Calculated properties

Q: What does HSE06+SOC give for the AlGaSb (Al content 62.5%)–InAsSb (Sb content 6.25%) heterointerface on a (110) InAs substrate?
A: The CBO (InAs0.9375Sb0.0625 relative to Al0.625Ga0.375Sb) is -1.317 eV, the VBO (Al0.625Ga0.375Sb relative to InAs0.9375Sb0.0625) is 0.311 eV, the theoretical bandgap of Al0.625Ga0.375Sb is 1.227 eV and the theoretical bandgap of InAs0.9375Sb0.0625 is 0.221 eV.

Task: estimate the r²SCAN with HSE06 band edges result for V2C on InP(001) (remark: this method failed its lab check).
Answer: electron barrier height 0.34 eV and hole barrier height 1.00 eV

Q: What does r2SCAN meta-GGA give for amorphous Si0.9La0.1O1.67N0.19 on GaN (remark: a learned potential made the glass)?
A: The dielectric film density is 2.701 g/cm³ and the insulator ε∞ is 2.438.

Q: What does r²SCAN+rVV10 give for a Hf2Ge (211) [I4/mcm]/AlNbO4 (001) [C2/m] stack (remark: this method failed a lab check: work of separation)?
A: The work of separation is 1.35 J m⁻².